{"compound": "trigonal CoNi2Si6(10-10) surface", "space_group": "P-3m1", "system": "thickness t = 13.0 Å", "method": "PET-OMat-S (machine-learned potential)", "surface energy σ [J/m2]": 1.47}
{"compound": "SnGe2SeTe2", "space_group": "P3m1", "system": "(11-20) surface, 8.4 Å film", "method": "r2SCAN", "surface energy σ [J/m2]": 0.26}
{"compound": "monoclinic InAl2GaAs3Sb(010) surface", "space_group": "Cm", "system": "thickness t = 8.3 Å", "method": "r2SCAN", "surface energy σ [J/m2]": 0.65}
{"compound": "orthorhombic WGeSi(100) surface", "space_group": "Cmcm", "system": "thickness t = 6.9 Å", "method": "PET-OMat-S (machine-learned potential)", "surface energy σ [J/m2]": 1.74}
{"compound": "MnFe2Co", "space_group": "P4mm", "system": "(110) surface, 7.9 Å film", "method": "PBEsol", "surface energy σ [J/m2]": 2.96}
{"compound": "ZnTe", "space_group": "F-43m", "system": "(110) surface, 4.4 Å film", "method": "PBE", "surface energy σ [J/m2]": 0.19, "measured": "surface energy = 0.56 J/m² ((110) face, fracture energy, fracture experiments)"}
{"compound": "orthorhombic WMoSi4(010) surface", "space_group": "Cmmm", "system": "thickness t = 15.8 Å", "method": "PBEsol", "remark": "doubtful: it includes the strain energy of another functional's geometry", "surface energy σ [J/m2]": 2.72}
{"compound": "Ti2PtNiGe2", "space_group": "R3m", "system": "(11-20) surface, 4.1 Å film", "method": "BLYP", "remark": "doubtful: it includes the strain energy of another functional's geometry", "surface energy σ [J/m2]": 1.47}